Calculated properties

According to DFT (PBEsol), RbLiZnO2 (C2/m) has an average volume per atom of 13.5 Å³/atom. According to vdW-DF-C09, a (001) slab of Ti3MoRh (Cmcm) (film thickness 8.8 Å) (remark: doubtful: it includes the strain energy of another functional's geometry) has a surface energy γ of 2.62 J/m^2. At the BEEF-vdW level, a Ta substitutional on Zr in Zr2N2Te (P-3m1) (1-in-12 replacement) (remark: doubtful: it includes the strain energy of another functional's geometry) shows a substitution energy of 1.86 eV. According to hybrid DFT (HSE06), Al6PAs5 (C2) has an electron effective mass of 0.30 mₑ. According to hybrid DFT (HSE06), Zr6VSb2 (P31m) has an average DOS within approximately ±0.4 eV of the Fermi level of 0.633 states/eV per atom. According to B3LYP, Ag2HPS4 (P1) has a calculated maximum gap around the Fermi energy of 3.308 eV and a calculated energy gap between occupied and unoccupied states of 3.308 eV. At the OFR2 level, an O substitutional on C in Ta3CN2 (P-6m2) (1-in-8 replacement) (remark: doubtful: it includes the strain energy of another functional's geometry) shows a substitution energy of -4.01 eV. According to SG4, a (100) slab of HfNiGe (Pnma) (film thickness 9.7 Å) has an average DOS within approximately ±0.2 eV of the Fermi level of 0.567 states/eV per atom.